First-principles data

* MnRu3Ga4 in P4/mmm, No. 123: HSE06 (remark: doubtful) E_f -0.4 eV/atom
* FeCo5Al4 in P4/mmm, No. 123: PBEsol volume per atom 11 Å³/atom
* ordered CaInAs0.25P0.75 in Pm, No. 6: PET-OMAD-S (machine-learned potential) (remark: without LO-TO splitting) highest optical phonon frequency at Γ 327 cm⁻¹
* TaCo3Si5 in Imm2, No. 44: PBEsol volume per atom 13 Å³/atom
* Hf2P3 in Cmcm, No. 63: LDA DOS within ~0.2 eV of EF 0.430 states/eV per atom
* Ti4NbW3Cu4 in P-1, No. 2: r2SCAN ρ 10.20 g/cm3, average nearest-neighbor distance 2.638 Å, a-axis lattice constant 6.329 Å, cell parameter along the b axis 6.329 Å, lattice parameter c 9.404 Å
* Ti3C in Cmcm: r2SCAN DOS within ~0.2 eV of EF 0.831 states/eV per atom
* Pb4CdTe5 in C2/m, No. 12, at 6 GPa: r2SCANh computed band gap 0.6 eV
* Hg5MgSe5Te in Pmm2: r2SCAN volume per atom 30 Å³/atom
* In4NP2As in Pmm2, No. 25, Pmm2 order with 29% unlike pairs: HISS computed band gap 0.6 eV
* YScZn6 in P4/mmm, No. 123: PET-MAD-S 1.6 (machine-learned potential) frequency of the lowest Γ-point optical mode (negative values denote imaginary frequencies) -46.63 cm⁻¹
* Pt2ZrTeSe5 in Cm, No. 8: optPBE-vdW harmonic average of the effective mass of holes over crystal directions 0.738 m₀
* Na3Ag3As2 in R-3m, on the lattice of Na3Ag3Sb2: PBEsol strong optical absorption onset E_onset at 10 μm⁻¹ 1.254 eV, 589 nm reflectivity 47.03 %, index of refraction at 589 nm 4.188, extinction coefficient k at 589 nm 2.170, index of refraction at 193 nm 0.811, extinction coefficient k at 193 nm 1.512
* Y5Ge3 in P6_3/mcm, No. 193, at 1.5 GPa: LDA volume per atom 23 Å³/atom
* CN2OTe2 in P212121: LDA computed lowest direct bandgap 0.612 eV
* MnW3Co8 in P-4m2: r2SCAN computed band gap 0.0 eV
* BSe in P6_3/mmc, No. 194: RPA@r2SCAN ΔE relative to R3m 1267 meV per atom
* TaAu2 in P6/mmm, No. 191: PBEsol Debye temperature (elastic) 250.1 K
* ordered Cs0.25Rb0.25Li0.5Br in Imm2, No. 44, +3.6% shear strain between [100] and [010]: r2SCAN+D3(BJ) (remark: doubtful) harmonic average of the effective mass of holes over crystal directions 1.321 m₀
* chalcopyrite CdSiAs2 in I-42d, No. 122: PBEsol median optical excitation energy 3.241 eV
* ordered Al0.75Ga0.25O in C2, No. 5, -2% biaxial strain in the (001) plane: LDA computed band gap 2.1 eV
* ordered In0.5Al0.5As0.5Sb0.5 in Pmmn, No. 59: PBEsol+D3(BJ) (remark: doubtful: it includes the strain energy of another functional's geometry) E_f 0.0 eV/atom
* Ti4AlSiC2 in P-6m2, No. 187: LDA volume per atom 13 Å³/atom
* K2NaSnOF5 in I4mm, No. 107: HSE06 E_f -2.6 eV/atom
* Hf8NiPd in P4/mmm, No. 123, +2% uniaxial strain along [110]: optB88-vdW DOS within ~0.2 eV of EF 1.046 states/eV per atom
* Cr3MnO8 in Cm, No. 8: PBEsol computed band gap 0.0 eV
* Sn3Bi4 in P-43m, No. 215, at 2 GPa: SCAN volume per atom 35 Å³/atom
* Cd3PbS4 in Pm-3m: PET-MAD-S 1.6 (machine-learned potential) longitudinal sound velocity vl (polycrystalline) 4.114 km s⁻¹, polycrystalline transverse sound velocity 2.230 km s⁻¹, Debye temperature (elastic) 265.1 K
* PdS5 in C2/m: MN12-SX computed band gap 1.2 eV
* SrTlO6Br in P312, No. 149: PBEsol C44 32.14 GPa, VRH Poisson's ratio 0.326, longitudinal sound velocity vl (polycrystalline) 4.624 km s⁻¹, polycrystalline transverse sound velocity 2.348 km s⁻¹, Debye temperature (elastic) 320.9 K
* ordered CuIn0.5Ga0.5Te2 in Amm2, No. 38: optB88-vdW+U (remark: doubtful: it includes the strain energy of another functional's geometry) energy per atom referenced to the I-42m atomic arrangement 7.677 meV per atom
* Co2Rh5Pt in I4/mmm, No. 139: PET-OMat-S (machine-learned potential) E_f 0.0 eV/atom